Simulation summary

[r2SCAN meta-GGA] TaLa2LiO6 (C2/m, no. 12): density = 7.31 g/cm³, energy above competing phases = 18 meV/atom, cohesive energy = 6.82 eV/atom